Calculated properties

At the HSE06-D3(BJ)//r2SCAN+rVV10 level, tetrakis(ethylmethylamido)hafnium adsorbed on Si(100)-(2×1), with one OH and one H on each dimer, and every OH on the same side of the row (1.18 nm² cell) (remark: not checked against measurements; crowded by its periodic images) shows a molecular adsorption energy (negative if bound) of -1.29 eV.
At the transition-state theory on rev-vdW-DF2//r2SCAN+rVV10 level, bis(ethylcyclopentadienyl)ruthenium adsorbed on a full inhibitor layer of thiophene (bound by thiophene → C4H3S* + ½ H2; 4.7 per nm²) on bare Cu(111) (1.48 nm² cell, gas at 10 Pa) (remark: not checked against measurements; with estimated vibrations) shows a log10 of the equilibrium fractional coverage by the intact molecule, ignoring reactions (250 °C) of -8.8.
According to optB88-vdW//r2SCAN+rVV10, the reaction Ru(acac)2(CO)2 → Ru(acac)2(CO)* + CO (Ru(acac)2(CO)2 = bis(acetylacetonato)dicarbonylruthenium) on amorphous Al2O3 with 7.2 OH per nm² (2.22 nm² cell) (remark: not checked against measurements; one patch of a glass that a learned potential made; the slab has a lower form) has a reaction energy (from the separated reactants to the separated products) of -0.08 eV.
According to r2SCAN+rVV10, the reaction [C8H17O3P]H* + MoO2Cl2 → [C8H17O3P]MoOCl2(OH)* at a full inhibitor layer of octylphosphonic acid (bound by OctPO3H2 → PC8H18O3* + ½ H2; 5.0 per nm²) on bare TiN(100) surface (A = 1.78 nm² per cell) has a Bader charge of the reacting H atom at the transition state of 0.64 e and a Bader charge of the reacting Mo atom at the transition state of 2.29 e.
According to transition-state theory on r2SCAN+rVV10, the reaction Hf(OiPr)4 → Hf(OiPr)3* + OiPr* (Hf(OiPr)4 = tetraisopropoxohafnium) at a full inhibitor layer of aniline (bound by aniline → C6H6N* + ½ H2; 2.7 per nm²), less one molecule per cell, on bare W(110) surface (in-plane cell area 1.48 nm², pressure of the gas 10 Pa) (remark: not checked against measurements; a lower path may exist; an unconfirmed saddle; with estimated vibrations) has a Arrhenius activation energy of the reaction from the adsorbed state (250 °C) of 0.17 eV, a log10 of the prefactor of the reaction from the adsorbed state in s⁻¹ (250 °C) of 13.1, a log10 of the rate constant of the reaction from the adsorbed state in s⁻¹ (250 °C) of 11.4, a log10 of the reverse rate constant in s⁻¹ (250 °C) of 12.1 and a log10 of the forward rate per site in s⁻¹, ignoring the reverse reaction (250 °C) of 4.1.
At the ωB97M-V//r2SCAN+rVV10 level, diethylzinc adsorbed on a full inhibitor layer of (dimethylamino)trimethylsilane (bound by SiMe3(NMe2) + H* → SiC3H9* + C2H7N; 2.5 per nm²) on a-HfO₂ with a surface OH coverage of 6.7 per nm² (A = 1.19 nm² per cell) (remark: not checked against measurements; one patch of a glass that a learned potential made) shows a molecular adsorption energy (negative if bound) of -0.68 eV.
At the transition-state theory on r2SCAN+rVV10 level, the reaction [C6H5N]H* + Ru(EtCp)2 → [C6H5N]Ru(EtCp)* + EtCpH (Ru(EtCp)2 = bis(ethylcyclopentadienyl)ruthenium) at a full inhibitor layer of aniline (bound by aniline + OH* → C6H6N* + H2O; 4.3 per nm²), less one molecule per cell, on a-InGaZnO₄ with a surface OH coverage of 6.9 per nm² (in-plane cell area 1.16 nm², pressure of the gas 10 Pa) (remark: not checked against measurements; a higher saddle may lie on the way; crowded by its periodic images; one patch of a glass that a learned potential made; the slab has a lower form; with estimated vibrations) shows a log10 of the net rate per site in s⁻¹, ignoring competing reactions (150 °C) of -41.9, a log10 of the net rate per site in s⁻¹, ignoring competing reactions (250 °C) of -34.2 and a log10 of the net rate per site in s⁻¹, ignoring competing reactions (350 °C) of -29.0.
According to transition-state theory on optB88-vdW//r2SCAN+rVV10, the reaction [C3H4F3S]* + Hf(NMe2)4 → NMe2* + [C3H4F3S]Hf(NMe2)3 (Hf(NMe2)4 = tetrakis(dimethylamido)hafnium) at a full inhibitor layer of CF3C2H4SH (bound by CF3C2H4SH → C3H4SF3* + ½ H2; 5.7 per nm²) on bare Ru(0001) surface (in-plane cell area 1.57 nm², pressure of the gas 10 Pa) (remark: not checked against measurements; a surface atom is drawn up, over an unknown barrier; an inhibitor lifts off the surface, over an unknown barrier; from a constrained structure, not a true saddle; the final products' energy is unknown; with estimated vibrations) has a log10 of the net rate per site in s⁻¹, ignoring competing reactions (150 °C) of -91.0, a log10 of the net rate per site in s⁻¹, ignoring competing reactions (250 °C) of -74.9 and a log10 of the net rate per site in s⁻¹, ignoring competing reactions (350 °C) of -63.9.
At the r2SCAN+rVV10 level, the reaction O-H* + NiCp2 → O-Ni(C5H5)* + CpH (NiCp2 = bis(cyclopentadienyl)nickel) at a full inhibitor layer of (dimethylamino)trimethylsilane (bound by SiMe3(NMe2) + H* → SiC3H9* + C2H7N; 2.8 per nm²) on a-SiO₂ with a surface OH coverage of 4.1 per nm² (A = 1.45 nm² per cell) (remark: one patch of a glass that a learned potential made; the slab has a lower form) shows a reacting H-C distance at the transition state of 1.39 Å, a reacting Ni-O distance at the transition state of 2.09 Å, a reacting O-H distance at the transition state of 1.25 Å, a reacting Ni-C distance at the transition state (shortest of 5) of 2.25 Å and a reacting Ni-C distance at the transition state (longest of 5) of 3.59 Å.
According to transition-state theory on rev-vdW-DF2//r2SCAN+rVV10, the reaction Ge-H* + Ru(EtCp)2 → Ge-Ru(EtCp)* + EtCpH (Ru(EtCp)2 = bis(ethylcyclopentadienyl)ruthenium) on H-capped germanium (100)-(2×1) surface, one H on each atom of the dimers (in-plane cell area 1.28 nm², pressure of the gas 10 Pa) (remark: this method missed its lab check on sticking probabilities; a lower path may exist; with estimated vibrations) has a log10 of the net rate per site in s⁻¹, ignoring competing reactions (150 °C) of -17.2, a log10 of the net rate per site in s⁻¹, ignoring competing reactions (250 °C) of -13.1, a log10 of the net rate per site in s⁻¹, ignoring competing reactions (350 °C) of -10.2 and a log10 of the net rate per site in s⁻¹, ignoring competing reactions (450 °C) of -8.2.
At the transition-state theory on ωB97M-V//r2SCAN+rVV10 level, tetrakis(tert-butoxo)hafnium adsorbed on 4H-SiC(0001) surface with one OH group bonded to each topmost Si (in-plane cell area 1.80 nm², pressure of the gas 10 Pa) (remark: not checked against measurements; on the hexagonally stacked one of this polytype's two terraces) shows a log10 of the equilibrium fractional coverage by the intact molecule, ignoring reactions (250 °C) of -7.0.
At the transition-state theory on r2SCAN+rVV10 level, the reaction Hf(NMe2)4 → HfC6H18N3* + C2H6N* (Hf(NMe2)4 = tetrakis(dimethylamido)hafnium) at a full inhibitor layer of butanethiol (bound by BuSH → C4H9S* + ½ H2; 5.0 per nm²) on O-precovered Mo(110) (θ = 0.5 ML, threefold hollows, 2×1 structure) (in-plane cell area 1.82 nm², pressure of the gas 10 Pa) (remark: not checked against measurements; from a constrained structure, not a true saddle; the inhibitors move aside, over an unknown barrier; with estimated vibrations) shows a log10 of the prefactor of the reaction from the adsorbed state in s⁻¹ (250 °C) of 7.8 and a log10 of the rate constant of the reaction from the adsorbed state in s⁻¹ (250 °C) of -50.6.